Calculated properties

| Formula | Symmetry | Case | Method | Remark | Energy of formation [eV] |
|---|---|---|---|---|---|
| intermetallic La2Ir3AgGa4 | P-4m2 | V(Ga)^× (site 3 of 3), 30-site supercell, all Δμ = 0 relative to the elemental phases | r2SCAN+SOC | doubtful: it includes the strain energy of another functional's geometry | 1.7 |
| Mg2Zn4S5Se | Cm | V(S)^× (site 3 of 5), 36-site supercell, all Δμ = 0 relative to the elemental phases | HSE06 | doubtful: it includes the strain energy of another functional's geometry | 3.9 |
| VW2GeSi5 | I4mm | Ge(Si)^× (site 3 of 5), 36-site supercell, all Δμ = 0 relative to the elemental phases | r2SCAN+SOC | doubtful: it includes the strain energy of another functional's geometry | 0.8 |
| Ag2IrF6 | P-31m | neutral F vacancy, 27-atom cell, from the pure elements | SevenNet-0 (machine-learned potential) | - | 3.0 |
| magnesium cadmium zinc oxide (Mg3CdZn3O7) | Cm | Cd(Mg)^× (site 1 of 3), 28-site supercell, all Δμ = 0 relative to the elemental phases | LDA | doubtful: it includes the strain energy of another functional's geometry | 3.4 |
| tantalum aluminum silicide (Ta5AlSi2) | I4/mcm | H(i)^×, 32-site supercell, all Δμ = 0 relative to the elemental phases | r2SCAN+rVV10 | doubtful: it includes the strain energy of another functional's geometry | -0.5 |
| intermetallic RhAl3 | P42/mnm | V(Rh)^×, 32-site supercell, μ_Rh at the Rh-rich limit | MS0 | doubtful: it includes the strain energy of another functional's geometry | 3.1 |
| hafnium zirconium niobium sulfide (Hf2ZrNb2S10) | P3m1 | V(S)^× (site 6 of 10), 45-site supercell, all Δμ = 0 relative to the elemental phases | HSE06+D3(BJ) | doubtful: it includes the strain energy of another functional's geometry | 4.3 |
| intermetallic Ca2PdAu3In2 | P3m1 | V(Ca)^× (14-fold site), 32-site supercell, all Δμ = 0 relative to the elemental phases | SevenNet-0 (machine-learned potential) | - | 2.5 |
| ordered CuIn1.5Ga0.5 | P-4m2 | V(In)^× (site 2 of 3), 24-site supercell, all Δμ = 0 relative to the elemental phases | HSE06 | doubtful: it includes the strain energy of another functional's geometry | 1.1 |
| yttrium scandium indium nitride (Y2Sc4InN7) | R-3m | V(Sc)^× (site 2 of 2), 42-site supercell, all Δμ = 0 relative to the elemental phases | r2SCAN+D3(BJ) | - | 10.5 |
| Ta2NbCr5N4 | P4mm | neutral N vacancy (next to 1 Cr, 4 Nb and 1 Ta), 48-atom cell, from the pure elements | PBEsol | doubtful | 2.7 |
| intermetallic IrIn5 | Pmma | V(In)^× (site 3 of 4), 24-site supercell, μ_In at the In-rich limit | MACE-MPA-0 (machine-learned potential) | - | 0.4 |
| cobalt aluminum silicide (CoAl6Si2) | P31m | V(Si)^×, 27-site supercell, all Δμ = 0 relative to the elemental phases | PET-MAD-S 1.6 (machine-learned potential) | - | 1.0 |
| ordered Ga0.125Al0.875As0.5Sb0.5 | R3 | Ga(As)^× (next to 3 Al and 1 Ga), 32-site supercell, all Δμ = 0 relative to the elemental phases | PBEsol | - | 1.2 |
| ScGa4AlN6 | P3m1 | neutral Sc-on-Ga antisite (site 1 of 4), 36-atom cell, from the pure elements | PBEsol | - | -2.0 |